Simulation summary

crystal; system; theory; remark; initial-state part of the N 1s shift (relative to the substrate's own line) [eV]
clean TiN(100) surface; N atom (bonded to 2 C) of intact adsorbed 1,2,4-triazole, adsorbate coverage of 0.86 per nm²; r2SCAN ΔSCF on r2SCAN+rVV10 geometries; its lab check passed, but had no case like this; 1.31